{"compound": "Ta3W4Mo", "space_group": "P4/mmm", "system": "zirconium replacing tantalum (site 2 of 2), 1 out of 12", "method": "DFT-HSE06", "substitution energy [eV]": 1.07}
{"compound": "Cu2HgI4", "space_group": "P-42m", "system": "sulfur replacing iodine, 1 out of 16", "method": "PET-MAD-S 1.6 (machine-learned potential)", "substitution energy [eV]": 0.48}
{"compound": "Fe5Al", "space_group": "C2/m", "system": "platinum replacing iron (next to 8 Fe), 1 out of 20", "method": "DFT-r2SCAN", "substitution energy [eV]": -0.55}
{"compound": "PdSi3P4", "space_group": "I-42m", "system": "bismuth replacing silicon (site 2 of 2), 1 out of 12", "method": "DFT-HSE06", "remark": "doubtful: it includes the strain energy of another functional's geometry", "substitution energy [eV]": 2.12}
{"compound": "ScTl2BiS4", "space_group": "P2/m", "system": "Ge substituting for Bi, 1 in 4", "method": "PET-OMAD-S (machine-learned potential)", "substitution energy [eV]": 0.50}
{"compound": "Ni6SiSb", "space_group": "P4/mmm", "system": "bismuth replacing silicon, 1 out of 4", "method": "SevenNet-l3i5 (machine-learned potential)", "substitution energy [eV]": 2.61}
{"compound": "CaSc2Zr3N6", "space_group": "P-1", "system": "titanium replacing zirconium (site 2 of 2), 1 out of 9", "method": "DFT-HSE06", "remark": "doubtful: it includes the strain energy of another functional's geometry", "substitution energy [eV]": 0.62}
{"compound": "epsilon-FeSi-type NiSi", "system": "gold replacing silicon, 1 out of 16", "method": "DFT-HSE06", "substitution energy [eV]": -0.34}
{"compound": "H6AlO4I", "space_group": "C2/c", "system": "gallium replacing aluminum, 1 out of 4", "method": "DFT-r2SCAN", "substitution energy [eV]": 3.31}
{"compound": "LaYOs4", "space_group": "F-43m", "system": "lutetium replacing yttrium, 1 out of 4", "method": "BLYP", "remark": "doubtful: it includes the strain energy of another functional's geometry", "substitution energy [eV]": 0.07}
{"compound": "In5GaN4As2", "space_group": "P1", "system": "germanium replacing arsenic (next to 1 Ga and 3 In), 1 out of 4", "method": "DFT-r2SCAN", "substitution energy [eV]": 1.05}
{"compound": "PdSeO3", "system": "H substituting for O (3-fold site) in a sheet, 1 in 18", "method": "DFT-HSE06", "remark": "doubtful: it relaxed to a cell whose proportions differ from the given one's by over 8%", "substitution energy [eV]": 2.74}
{"compound": "ZrTaMo2S8", "space_group": "Pmm2", "system": "W substituting for Mo (site 1 of 2), 1 in 4", "method": "BEEF-vdW", "substitution energy [eV]": 0.14}
{"compound": "Sn2Ge3", "space_group": "C2", "system": "silicon replacing tin (next to 2 Ge and 2 Sn), 1 out of 12", "method": "DFT-r2SCAN", "substitution energy [eV]": 0.21}
{"compound": "MgSc2Si2", "space_group": "P4/mbm", "system": "yttrium replacing scandium, 1 out of 12", "method": "PET-OMat-S (machine-learned potential)", "substitution energy [eV]": -0.05}
{"compound": "SiO2", "space_group": "Cmc2_1", "system": "hydrogen replacing oxygen (site 2 of 5), 1 out of 16", "method": "DFT (LDA)", "remark": "doubtful: it includes the strain energy of another functional's geometry", "substitution energy [eV]": 7.06}